Simulation summary

## a-InGaZnO₄ (cooling rate 3 K/ps), O atom (bonded to 3 In and 1 Zn; 2.85 Å from the defect) at interstitial H (charge -1; as H on metal; nearest metals Zn at 1.6 Å, Zn at 1.8 Å, Ga at 2.8 Å, Ga at 3.0 Å and In at 3.1 Å)
r2SCAN results
remark: such values missed their lab check; a learned potential made the glass; usually not the lowest form at this charge
C_Q(¹⁷O): 1.76 MHz
electric field gradient asymmetry parameter: 0.43